First-principles data

[transition-state theory on ωB97M-V//r2SCAN+rVV10] amorphous SiO2 with 4.1 F per nm², reaction F* + aniline → NHPh* + HF, 1.45 nm² cell, gas at 10 Pa (remark: not checked against measurements; one patch of a glass that a learned potential made; the slab has a lower form): Arrhenius activation energy of the gaseous product's desorption step, 250 °C = 0.23 eV, 250 °C desorption rate constant of the gaseous product, as log10(k/s⁻¹) = 12.8